Calculated properties

* SiH2Te (P21/c): r²SCAN+D4 volume 19.3 Å3/atom
* rhombohedral Hf2SCl2 (R-3m, rhombohedral): r²SCAN+rVV10 ΔE_f -1.69 eV/atom
* hexagonal Zr2Be3Si (P6_3/mmc, hexagonal): GGA-PBE net magnetization 0.00 Bohr magnetons per atom
* orthorhombic potassium ferrate(V) (K3FeO4) (Fmm2, orthorhombic): r²SCAN net magnetization 0.00 Bohr magnetons per atom
* orthorhombic TlLaHf2S6 (Pmc2_1, orthorhombic): r²SCAN+rVV10 G 37 GPa, Young's modulus (Y) 96 GPa
* hexagonal Li2CuN (P6_3/mmc, hexagonal): HSE net magnetization 0.00 Bohr magnetons per atom
* monoclinic chlorine trifluoride oxide (ClOF3) (Cm, monoclinic): derived from diffusion Monte Carlo on cohesion (with LDA's fixed nodes, against r²SCAN+rVV10) downward DMC correction to the cohesive energy 0.40 eV/atom
* monoclinic CuNi2O3 (C2/m, monoclinic): r²SCAN+U ΔE_f -1.07 eV/atom
* monoclinic ordered RbGaSe0.5S1.5 (Cm, monoclinic): HSE calculated smallest direct gap 3.94 eV
* trigonal LiMn2Zn2P3 (P3m1, trigonal): r²SCAN+rVV10 ferromagnetic stabilization energy relative to the lowest competing magnetic order -433 meV per magnetic atom
* triclinic BrF2 (P1, triclinic): derived from diffusion Monte Carlo on cohesion (with LDA's fixed nodes, against r²SCAN+rVV10) downward DMC correction to the cohesive energy 0.29 eV/atom
* RbFe(SO4)2 (C2/m): r²SCAN maximum local magnetic moment 3.97 Bohr magnetons, saturation magnetisation μ_0M_s 0.00 T, ferromagnetic stabilization energy relative to the lowest competing magnetic order -14 meV per magnetic atom
* orthorhombic ordered Sr0.5Ca0.5MnO3 (Pmc2_1, orthorhombic): r²SCAN+U volume 10.7 Å3/atom
* Li9SbAs2 (P-3m1): HSE calculated band-gap energy 1.41 eV
* monoclinic RbLu(CO3)2 (P2_1/m, monoclinic): PBE0 ΔE_f -2.19 eV/atom
* tetragonal RbFeCl3 (I4/mcm, tetragonal): r²SCAN volume 24.3 Å3/atom